Simulation summary

Calculations on Bi₂HgF₁₂ (bismuth mercury fluoride) [P1̄] with r2SCAN+rVV10 yield a mean atomic volume of 14.5 Å^3/atom.
Calculations on the Sr-In-Sn compound Sr₈In₂Sn [Immm] with r²SCAN yield a mean atomic volume of 39.4 Å^3/atom.
With r²SCAN, we obtain for the Y-Ni-Al compound Y₃NiAl₃ [C2/m] a mean atomic volume of 22.3 Å^3/atom.
With r2SCAN+U, we obtain for TlCoFeF6 [P-1] a mean atomic volume of 15.9 Å^3/atom.
With r²SCAN, we obtain for TlCrO₄F [C2/m] a mean atomic volume of 16.4 Å^3/atom.
Calculations on the Ca-Mg-Hf compound CaMg₁₄Hf [P6̄m2] with r²SCAN yield a mean atomic volume of 23.4 Å^3/atom.
Calculations on La4AgGeO [Cmcm] with r²SCAN yield a mean atomic volume of 27.4 Å^3/atom.
With r2SCAN+U, we obtain for Ac₂BiNiO₆ (actinium bismuth nickel oxide) [C2/m] a mean atomic volume of 14.5 Å^3/atom.
With r²SCAN, we obtain for the Fe-Cu-Al compound FeCu₂Al₃ [Cmmm] a mean atomic volume of 12.6 Å^3/atom.
Calculations on Ba₄TiSb₄ (barium titanium antimonide) [P4₂/nmc] with r2SCAN+rVV10 yield a mean atomic volume of 40.2 Å^3/atom.
Calculations on Na₂MnHf₂Se₆ (sodium manganese hafnium selenide) [C2/m] with r2SCAN+rVV10 yield a mean atomic volume of 24.1 Å^3/atom.
Calculations on Sr₂MnSnO₆ (strontium manganese tin oxide) [P4/mmm] with r2SCAN+U yield a mean atomic volume of 12.2 Å^3/atom.